Computed values

rhombohedral C2 N2 Nb1 Zr3 (space group R$\bar{3}$m, no. 166), $\mathrm{Mo_{Nb}}$ defect, site fraction 1/4 / r2SCAN+SOC / average DOS within approximately ±0.4 eV of the Fermi level: 0.302 states/eV per atom
SnGe3 (space group C2), neutral Ge vacancy (site 5 of 5), 36-atom cell / PBEsol (remark: doubtful: it relaxed to a cell whose proportions differ from the given one's by over 8%) / average DOS within approximately ±0.4 eV of the Fermi level: 0.221 states/eV per atom
tetragonal Ba2 Ir1 Rh3 Sn4 (space group P$\bar{4}$m2, no. 115), $\mathrm{Ir_{i}}$ (q = 0) defect, periodic cell with 30 atoms / r2SCAN / average DOS within approximately ±0.4 eV of the Fermi level: 0.560 states/eV per atom
Y2PtNiC (space group P4/mmm) / HISS / average DOS within approximately ±0.4 eV of the Fermi level: 0.351 states/eV per atom
tetragonal Ta1 Ti1 W6 (space group P4/mmm, no. 123) / r2SCAN / average DOS within approximately ±0.4 eV of the Fermi level: 0.587 states/eV per atom
monoclinic Ca1 In2 Sn1 Te4 (space group P2/m, no. 10), $\mathrm{Ca_{i}}$ (q = 0) defect, periodic cell with 32 atoms / r2SCAN+SOC / average DOS within approximately ±0.4 eV of the Fermi level: 0.342 states/eV per atom
TaPt2 (space group I4/mmm) / PBEsol / average DOS within approximately ±0.4 eV of the Fermi level: 0.398 states/eV per atom
tetragonal Hf1 In1 Zr6 (space group P4/mmm, no. 123), $\mathrm{Hf_{i}}$ (q = 0) defect, periodic cell with 32 atoms / HSE06 / average DOS within approximately ±0.4 eV of the Fermi level: 0.855 states/eV per atom